Q: What does r2SCAN+rVV10 give for triclinic C32H26CoF6N4O6 in P-1?
A: The μ_Co is 2.60 μB.

Q: What does r2SCAN+U give for BiCu3O4 in Pm-3n?
A: The μ_Cu is 0.43 μB and the μ_O is 0.20 μB.

Q: What does r2SCAN+U give for Pb2MnUO6 in C2/m?
A: The μ_Mn is 4.22 μB and the μ_U is 0.16 μB.

Q: What does r2SCAN give for monoclinic sodium manganese chromium selenide Na3Mn2CrSe6 in C2/m?
A: The μ_Mn is 4.01 μB and the μ_Cr is 2.95 μB.

Task: estimate the r2SCAN result for Ni2Pd3Pt2 in C2/m.
Answer: μ_Ni 1.16 μB and μ_Pt 0.39 μB

Task: estimate the r2SCAN result for SrMg2RhGa in P4/mmm.
Answer: μ_Sr 0.07 μB and μ_Rh 0.09 μB

Task: estimate the r2SCAN+U result for SrFeNpO5 in C2/c.
Answer: μ_Fe 3.29 μB and μ_Np 1.10 μB

Task: estimate the r2SCAN result for V2Ni9Ga in P4/mmm.
Answer: μ_V 0.46 μB

Q: What does r2SCAN+rVV10 give for Fr2PuO2Cl4 in C2/m?
A: The μ_Pu is 1.63 μB and the μ_O is -0.10 μB.

Q: What does r2SCAN give for trigonal ZnRhTeO6 in P-31c?
A: The μ_Rh is 0.45 μB and the μ_O is 0.07 μB.

Q: What does r2SCAN give for hexagonal intermetallic Ti2NiZn3 in P6/mmm?
A: The μ_Ni is 0.25 μB.

Q: What does r2SCAN+rVV10 give for monoclinic EuGe2I6 in C2/m?
A: The μ_Eu is 6.91 μB.

Task: estimate the r2SCAN result for Co2AlSi in P4/mmm.
Answer: μ_Co 0.74 μB

Q: What does r2SCAN give for Ba2YbIrO6 in Fm-3m?
A: The μ_Yb is 0.84 μB, the μ_Ir is 0.88 μB and the μ_O is 0.14 μB.

Task: estimate the r2SCAN+rVV10 result for monoclinic lead protactinium bromide Pb2PaBr8 in C2/m.
Answer: μ_Pa 0.97 μB

Task: estimate the r2SCAN result for cubic strontium zinc titanium oxide Sr4ZnTi3O12 in Im-3m.
Answer: μ_Zn 0.17 μB and μ_Ti -0.03 μB